{"formula": "solid Zn(tmeda)(C4H9)2 (C4H9 has SMILES C[CH-]CC)", "case": "C2/c molecular crystal with 2 formula units in the primitive unit cell", "xc": "PBE0-D4//rev-vdW-DF2", "remark": "the same calculation in rev-vdW-DF2 missed its lab check on differences between like compounds", "static sublimation energy (no vibrations) [kJ/mol]": 100.5, "sublimation enthalpy at 298 K (estimated as the static energy minus 2RT) [kJ/mol]": 95.6, "D4 dispersion part of the static sublimation energy [kJ/mol]": 105.7}
{"formula": "the sublimation 2 BeCl2(s) → Be2Cl4(g)", "case": "framework structure, space group I41/acd, 16 formula units per primitive cell", "xc": "r²SCAN+rVV10//rev-vdW-DF2", "remark": "the same calculation in rev-vdW-DF2 missed its lab check on differences between like compounds", "static sublimation energy (no vibrations) [kJ/mol]": 171.1, "sublimation enthalpy at 298 K [kJ/mol]": 167.2}
{"formula": "solid C4H10BCl3O (SMILES CC[O+](CC)[B-](Cl)(Cl)Cl)", "case": "molecular crystal, space group Pbcn, 8 formula units per primitive cell", "xc": "r²SCAN-D4//rev-vdW-DF2", "remark": "the same calculation in rev-vdW-DF2 missed its lab check on differences between like compounds", "static sublimation energy (no vibrations) [kJ/mol]": 89.3, "sublimation enthalpy at 298 K [kJ/mol]": 84.5, "D4 dispersion part of the static sublimation energy [kJ/mol]": 40.2}
{"formula": "sublimation 1/2 In2(tBu)4(C2H6NO)2(s) → InC10H24NO(g) (C2H6NO has SMILES CN(C)[O-])", "case": "hypothetical molecular crystal isostructural with its gallium counterpart, space group P-1, 2 formula units per primitive cell", "xc": "rev-vdW-DF2", "remark": "this method missed its lab check on differences between like compounds; the real compound may be bridged, and far less volatile; this functional's sublimation energies depend on the pseudopotentials", "static sublimation energy (no vibrations) [kJ/mol]": 146.7, "sublimation enthalpy at 298 K (estimated as the static energy minus 2RT) [kJ/mol]": 141.7}
{"formula": "solid Nb(C5H15N2Si)(NtBu)(NMe2)2 (C5H15N2Si has SMILES CN(C)[N-][Si](C)(C)C)", "case": "hypothetical molecular crystal isostructural with its tantalum counterpart, space group P21/c, 8 formula units per primitive cell", "xc": "r²SCAN-D4//rev-vdW-DF2", "remark": "the same calculation in rev-vdW-DF2 missed its lab check on differences between like compounds", "static sublimation energy (no vibrations) [kJ/mol]": 100.7, "sublimation enthalpy at 298 K (estimated as the static energy minus 2RT) [kJ/mol]": 95.8, "D4 dispersion part of the static sublimation energy [kJ/mol]": 71.1}
{"formula": "sublimation Al2(CH2SiMe3)4(OSiMe3)2(s) → Al2(CH2SiMe3)4(OSiMe3)2(g) (CH2SiMe3 has SMILES C[Si](C)(C)[CH2-])", "case": "hypothetical molecular crystal isostructural with its indium counterpart, space group P-1, 2 formula units per primitive cell", "xc": "rev-vdW-DF2", "remark": "this method missed its lab check on differences between like compounds; this functional's sublimation energies depend on the pseudopotentials", "static sublimation energy (no vibrations) [kJ/mol]": 162.5, "sublimation enthalpy at 298 K (estimated as the static energy minus 2RT) [kJ/mol]": 157.5, "energy to separate the crystal into unrelaxed molecules [kJ/mol]": 169.9, "energy change of a free molecule on relaxing from its shape in the crystal [kJ/mol]": -7.4}
{"formula": "solid Mn(C5H5)(C3H2F2)(CO)2 (C3H2F2 has SMILES C=C=C(F)F)", "case": "P-1 molecular crystal with 2 formula units in the primitive unit cell", "xc": "rev-vdW-DF2", "remark": "this method missed its lab check on differences between like compounds; this functional's sublimation energies depend on the pseudopotentials", "static sublimation energy (no vibrations) [kJ/mol]": 92.5, "sublimation enthalpy at 298 K [kJ/mol]": 87.4, "energy to separate the crystal into unrelaxed molecules [kJ/mol]": 96.3, "energy change of a free molecule on relaxing from its shape in the crystal [kJ/mol]": -3.8}
{"formula": "sublimation Zr2(C6H15NSi)2(NMe2)4(s) → Zr2(C6H15NSi)2(NMe2)4(g) (C6H15NSi has SMILES CC[Si]([N-2])(CC)CC)", "case": "hypothetical molecular crystal isostructural with its titanium counterpart, space group P21/c, 2 formula units per primitive cell", "xc": "r²SCAN-D4//rev-vdW-DF2", "remark": "the same calculation in rev-vdW-DF2 missed its lab check on differences between like compounds", "static sublimation energy (no vibrations) [kJ/mol]": 127.4, "sublimation enthalpy at 298 K [kJ/mol]": 125.7, "D4 dispersion part of the static sublimation energy [kJ/mol]": 91.7}
{"formula": "Mo2Cl10(s) → Mo2Cl10(g)", "case": "P21/c molecular crystal with 4 formula units in the primitive unit cell", "xc": "rev-vdW-DF2", "remark": "this method missed its lab check on differences between like compounds; the crystal's electronic state is unsure; this functional's sublimation energies depend on the pseudopotentials", "static sublimation energy (no vibrations) [kJ/mol]": 139.1, "sublimation enthalpy at 298 K [kJ/mol]": 134.5, "energy to separate the crystal into unrelaxed molecules [kJ/mol]": 142.2, "energy change of a free molecule on relaxing from its shape in the crystal [kJ/mol]": -3.1}
{"formula": "sublimation 1/2 In2(C4H7O3)2(Me)4(s) → InC6H13O3(g) (C4H7O3 has SMILES COC(=O)C(C)[O-])", "case": "molecular crystal, space group P1, 1 formula unit per primitive cell", "xc": "r²SCAN-D4//rev-vdW-DF2", "remark": "the same calculation in rev-vdW-DF2 missed its lab check on differences between like compounds", "static sublimation energy (no vibrations) [kJ/mol]": 133.9, "sublimation enthalpy at 298 K [kJ/mol]": 128.1}
{"formula": "solid Tl(acac)", "case": "molecular crystal, space group Iba2, 4 formula units per primitive cell", "xc": "r²SCAN+rVV10//rev-vdW-DF2", "remark": "the same calculation in rev-vdW-DF2 missed its lab check on differences between like compounds; the molecule's bonding changes as it leaves the crystal", "static sublimation energy (no vibrations) [kJ/mol]": 117.8, "sublimation enthalpy at 298 K [kJ/mol]": 112.8}
{"formula": "solid Mo(C11H19N2)2(NtBu)Cl2 (C11H19N2 has SMILES CC(C)(C)c1cc(C(C)(C)C)[n-]n1)", "case": "molecular crystal, SG P21/c, 4 f.u./primitive cell, disordered structure treated as ordered", "xc": "PBE0-D4//rev-vdW-DF2", "remark": "the same calculation in rev-vdW-DF2 missed its lab check on differences between like compounds", "static sublimation energy (no vibrations) [kJ/mol]": 144.2, "sublimation enthalpy at 298 K (estimated as the static energy minus 2RT) [kJ/mol]": 139.2, "D4 dispersion part of the static sublimation energy [kJ/mol]": 156.5}
{"formula": "solid AlCe(OtBu)7", "case": "molecular crystal, space group R3, 1 formula unit per primitive cell", "xc": "r²SCAN-D4//rev-vdW-DF2", "remark": "the same calculation in rev-vdW-DF2 missed its lab check on differences between like compounds", "static sublimation energy (no vibrations) [kJ/mol]": 128.9, "sublimation enthalpy at 298 K [kJ/mol]": 126.6, "D4 dispersion part of the static sublimation energy [kJ/mol]": 99.4}
{"formula": "sublimation 1/2 Ga2(NHtBu)2(NMe2)4(s) → GaC8H22N3(g)", "case": "hypothetical molecular crystal isostructural with its aluminum counterpart, space group P21/c, 2 formula units per primitive cell", "xc": "rev-vdW-DF2", "remark": "this method missed its lab check on differences between like compounds; this functional's sublimation energies depend on the pseudopotentials", "static sublimation energy (no vibrations) [kJ/mol]": 162.7, "sublimation enthalpy at 298 K (estimated as the static energy minus 2RT) [kJ/mol]": 157.7}
{"formula": "sublimation 1/2 Al2(CH2SiMe3)4(OiPr)2(s) → AlC11H29OSi2(g) (CH2SiMe3 has SMILES C[Si](C)(C)[CH2-])", "case": "hypothetical molecular crystal isostructural with its indium counterpart, space group P-1, 2 formula units per primitive cell", "xc": "rev-vdW-DF2", "remark": "this method missed its lab check on differences between like compounds; this functional's sublimation energies depend on the pseudopotentials", "static sublimation energy (no vibrations) [kJ/mol]": 193.7, "sublimation enthalpy at 298 K (estimated as the static energy minus 2RT) [kJ/mol]": 188.7}
{"formula": "solid Er(bipy)(C6H9O2)3 (C6H9O2 has SMILES CCC(=O)C=C(C)[O-])", "case": "P21/c molecular crystal with 4 formula units in the primitive unit cell", "xc": "r²SCAN+rVV10//rev-vdW-DF2", "remark": "the same calculation in rev-vdW-DF2 missed its lab check on differences between like compounds", "static sublimation energy (no vibrations) [kJ/mol]": 224.3, "sublimation enthalpy at 298 K (estimated as the static energy minus 2RT) [kJ/mol]": 219.3}
{"formula": "sublimation 1/2 Ga2(C7H16NO)2(tBu)4(s) → GaC15H34NO(g) (C7H16NO has SMILES CC(C)(C)NCCC[O-])", "case": "molecular crystal, SG C2/c, 4 f.u./primitive cell, disordered structure treated as ordered", "xc": "rev-vdW-DF2", "remark": "this method missed its lab check on differences between like compounds; this functional's sublimation energies depend on the pseudopotentials", "static sublimation energy (no vibrations) [kJ/mol]": 122.9, "sublimation enthalpy at 298 K (estimated as the static energy minus 2RT) [kJ/mol]": 118.0}
{"formula": "solid Fe(C11H19Si)2 (C11H19Si has SMILES CC(C)(C)[Si](C)(C)[c-]1cccc1)", "case": "molecular crystal, space group Pbcn, 4 formula units per primitive cell", "xc": "r²SCAN-D4//rev-vdW-DF2", "remark": "the same calculation in rev-vdW-DF2 missed its lab check on differences between like compounds", "static sublimation energy (no vibrations) [kJ/mol]": 122.1, "sublimation enthalpy at 298 K (estimated as the static energy minus 2RT) [kJ/mol]": 117.2, "D4 dispersion part of the static sublimation energy [kJ/mol]": 89.0}
{"formula": "Os3(CO)9Se2 as a crystalline solid", "case": "P-1 molecular crystal with 2 formula units in the primitive unit cell", "xc": "rev-vdW-DF2", "remark": "this method missed its lab check on differences between like compounds; this functional's sublimation energies depend on the pseudopotentials", "static sublimation energy (no vibrations) [kJ/mol]": 118.7, "sublimation enthalpy at 298 K [kJ/mol]": 114.3, "energy to separate the crystal into unrelaxed molecules [kJ/mol]": 123.0, "energy change of a free molecule on relaxing from its shape in the crystal [kJ/mol]": -4.3}
{"formula": "Fe3(CO)9S2 as a crystalline solid", "case": "P-1 molecular crystal with 2 formula units in the primitive unit cell", "xc": "PBE0-D4//rev-vdW-DF2", "remark": "the same calculation in rev-vdW-DF2 missed its lab check on differences between like compounds", "static sublimation energy (no vibrations) [kJ/mol]": 107.4, "sublimation enthalpy at 298 K [kJ/mol]": 102.7, "D4 dispersion part of the static sublimation energy [kJ/mol]": 128.5}
{"formula": "sublimation Ti2(thd)2(OiPr)6(s) → Ti2(thd)2(OiPr)6(g)", "case": "molecular crystal (P-1, 1 f.u. per primitive cell), hypothetical Hf-analogue packing, disordered crystal modelled with a single ordered arrangement", "xc": "r²SCAN-D4//rev-vdW-DF2", "remark": "the same calculation in rev-vdW-DF2 missed its lab check on differences between like compounds", "static sublimation energy (no vibrations) [kJ/mol]": 174.0, "sublimation enthalpy at 298 K [kJ/mol]": 172.1, "D4 dispersion part of the static sublimation energy [kJ/mol]": 129.2}
{"formula": "solid Li4Na4(OtBu)8", "case": "molecular solid, SG P21, 4 f.u./primitive cell", "xc": "r²SCAN+rVV10//rev-vdW-DF2", "remark": "the same calculation in rev-vdW-DF2 missed its lab check on differences between like compounds", "static sublimation energy (no vibrations) [kJ/mol]": 159.3, "sublimation enthalpy at 298 K (estimated as the static energy minus 2RT) [kJ/mol]": 154.3}
{"formula": "solid Mg(C14H29N2Si)2 (C14H29N2Si has SMILES C[Si](C)(CN1CCCCC1)[N-]C1CCCCC1)", "case": "P2/c molecular crystal with 4 formula units in the primitive unit cell", "xc": "r²SCAN+rVV10//rev-vdW-DF2", "remark": "the same calculation in rev-vdW-DF2 missed its lab check on differences between like compounds", "static sublimation energy (no vibrations) [kJ/mol]": 178.5, "sublimation enthalpy at 298 K (estimated as the static energy minus 2RT) [kJ/mol]": 173.6}
{"formula": "solid Sm(diglyme)(hfac)3", "case": "molecular crystal, SG P21/c, 4 f.u./primitive cell, disordered structure treated as ordered", "xc": "r²SCAN-D4//rev-vdW-DF2", "remark": "the same calculation in rev-vdW-DF2 missed its lab check on differences between like compounds", "static sublimation energy (no vibrations) [kJ/mol]": 149.8, "sublimation enthalpy at 298 K (estimated as the static energy minus 2RT) [kJ/mol]": 144.9, "D4 dispersion part of the static sublimation energy [kJ/mol]": 88.4}
{"formula": "V(CH3COCHCOCH3)3 in solid form", "case": "molecular crystal, space group P21/c", "xc": "PBE0-D4//rev-vdW-DF2", "remark": "the same calculation in rev-vdW-DF2 missed its lab check on differences between like compounds", "static sublimation energy (no vibrations) [kJ/mol]": 127.3, "sublimation enthalpy at 298 K [kJ/mol]": 122.1, "D4 dispersion part of the static sublimation energy [kJ/mol]": 133.2}
{"formula": "sublimation Mg2(tBu)4(s) → Mg2(tBu)4(g)", "case": "P21/c molecular crystal with 4 formula units in the primitive unit cell", "xc": "r²SCAN+rVV10//rev-vdW-DF2", "remark": "the same calculation in rev-vdW-DF2 missed its lab check on differences between like compounds", "static sublimation energy (no vibrations) [kJ/mol]": 130.6, "sublimation enthalpy at 298 K (estimated as the static energy minus 2RT) [kJ/mol]": 125.6}
{"formula": "solid Lu(C15H26NSi)(C4H14NSi2)2 (C15H26NSi has SMILES Cc1c(C)c(C)[c-]([Si](C)(C)N2CCCC2)c1C, C4H14NSi2 has SMILES C[SiH](C)[N-][SiH](C)C)", "case": "P21/c molecular crystal with 4 formula units in the primitive unit cell", "xc": "r²SCAN+rVV10//rev-vdW-DF2", "remark": "the same calculation in rev-vdW-DF2 missed its lab check on differences between like compounds", "static sublimation energy (no vibrations) [kJ/mol]": 168.6, "sublimation enthalpy at 298 K (estimated as the static energy minus 2RT) [kJ/mol]": 163.7}
{"formula": "sublimation In2(hmds)4Cl2(s) → In2(hmds)4Cl2(g)", "case": "P-1 molecular crystal with 2 formula units in the primitive unit cell", "xc": "PBE0-D4//rev-vdW-DF2", "remark": "the same calculation in rev-vdW-DF2 missed its lab check on differences between like compounds", "static sublimation energy (no vibrations) [kJ/mol]": 156.3, "sublimation enthalpy at 298 K (estimated as the static energy minus 2RT) [kJ/mol]": 151.3, "D4 dispersion part of the static sublimation energy [kJ/mol]": 198.8}
{"formula": "solid Ga(C7H14NOS)3 (C7H14NOS has SMILES CC(C)N(C(=O)[S-])C(C)C)", "case": "hypothetical molecular crystal isostructural with its indium counterpart, space group P-1, 2 formula units per primitive cell", "xc": "r²SCAN-D4//rev-vdW-DF2", "remark": "the same calculation in rev-vdW-DF2 missed its lab check on differences between like compounds; the molecule's bonding changes as it leaves the crystal", "static sublimation energy (no vibrations) [kJ/mol]": 152.4, "sublimation enthalpy at 298 K [kJ/mol]": 148.7, "D4 dispersion part of the static sublimation energy [kJ/mol]": 110.8}
{"formula": "solid Pd(C11H5F6N2)(hfac) (C11H5F6N2 has SMILES FC(F)(F)c1cc(C(F)(F)F)c(-c2ccccn2)[n-]1)", "case": "molecular crystal, space group P-1, 8 formula units per primitive cell", "xc": "r²SCAN-D4//rev-vdW-DF2", "remark": "the same calculation in rev-vdW-DF2 missed its lab check on differences between like compounds", "static sublimation energy (no vibrations) [kJ/mol]": 142.5, "sublimation enthalpy at 298 K (estimated as the static energy minus 2RT) [kJ/mol]": 137.5, "D4 dispersion part of the static sublimation energy [kJ/mol]": 86.0}
{"formula": "solid Lu(phen)(acac)3", "case": "hypothetical molecular crystal isostructural with its erbium counterpart, space group P21/c, 4 formula units per primitive cell", "xc": "r²SCAN+rVV10//rev-vdW-DF2", "remark": "the same calculation in rev-vdW-DF2 missed its lab check on differences between like compounds", "static sublimation energy (no vibrations) [kJ/mol]": 202.1, "sublimation enthalpy at 298 K (estimated as the static energy minus 2RT) [kJ/mol]": 197.1}
{"formula": "solid Al(C9H15N2)2(Me) (C9H15N2 has SMILES CC(C)(C)NCc1ccc[n-]1)", "case": "P21/c molecular crystal with 8 formula units in the primitive unit cell", "xc": "r²SCAN-D4//rev-vdW-DF2", "remark": "the same calculation in rev-vdW-DF2 missed its lab check on differences between like compounds", "static sublimation energy (no vibrations) [kJ/mol]": 124.6, "sublimation enthalpy at 298 K (estimated as the static energy minus 2RT) [kJ/mol]": 119.6, "D4 dispersion part of the static sublimation energy [kJ/mol]": 80.1}